DFT results

[r2SCAN ΔSCF on r2SCAN+rVV10 geometries] clean Si(100)-p(2×2) with buckled dimers, Si atom (in C3H9Si; bonded to 3 C, and to Si of the surface) of reacted SiMe3(NHSiMe3) (split into C3H9Si (on Si) and C3H10NSi (on Si)), adsorption density 0.85 nm⁻² (remark: its lab check passed, but had no case like this; other products may be lower): core-level Si 2p3/2 binding energy (from the vacuum level of the adsorbate-free surface, calibrated to one measured line) = 104.87 eV, core-level Si 2p3/2 binding-energy shift (relative to the substrate's own line) = 0.62 eV, initial-state part of the Si 2p3/2 shift (relative to the substrate's own line) = -0.40 eV, final-state (screening) part of the Si 2p3/2 shift (relative to the substrate's own line) = 1.02 eV
[PBEsol ΔSCF on r2SCAN+rVV10 geometries] amorphous SiO₂ bearing 4.1 OH groups per square nanometer, Si atom (in a molecule with no bond to the surface; bonded to 4 O) of intact adsorbed Si(OEt)4, adsorption density 0.69 nm⁻² (remark: its lab check passed, but had no case like this; one small patch, and a learned potential made the glass; the surface is metastable, as it has a lower form): core-level Si 2p3/2 binding energy (from the vacuum level of the adsorbate-free surface, calibrated to one measured line) = 107.81 eV, core-level Si 2p3/2 binding-energy shift (relative to the substrate's own line) = -0.78 eV